Simulation summary

Task: estimate the PBEsol+SOC result for FeCoIn in I4mm.
Answer: net magnetization 1.3 μB per atom

Task: estimate the CHGNet 0.3.0 (machine-learned potential) result for RbCdCl2Br in P4/mmm (+2% strain along [001], no Poisson relaxation).
Answer: strain energy per atom 1.313 meV per atom and applied uniaxial stress (σ > 0 for tension) 0.636 GPa

In experiments on unstrained Fe0.5Ni0.5 (alloy, Fm-3m), the saturation moment per atom is 1.56 μB (single crystal, 300 K, disordered, volume magnetization).
Q: What does HSE06 give for L10 NiFe (shear strain of +2.25% between the [100] and [001] directions)?
A: The net magnetization is 1.8 μB per atom.

Task: estimate the r²SCAN result for SrSnNb2O6 in R3m (4 GPa).
Answer: atomic volume 14 Å³/atom